DFT results

When cubic cobalt disilicide [Fm-3m] (Co-rich by 0.2 at.%) is calculated with r2SCAN + transition-state theory with r2SCAN vibrations (remark: this method missed its lab check on diffusion in compounds; the vibrations may not be converged with the k-points; a lower path may exist), the lg D of Si at 100 °C, mass-transport diffusivity rather than tracer diffusivity, D in cm² s⁻¹ is -55.0, the lg D of Si at 300 °C, mass-transport diffusivity rather than tracer diffusivity, D in cm² s⁻¹ is -36.1, the lg D of Si at 400 °C, mass-transport diffusivity rather than tracer diffusivity, D in cm² s⁻¹ is -30.8 and the frequency factor D<sub>0</sub> for net Si transport (not the tracer value) is 0.2 cm²/s.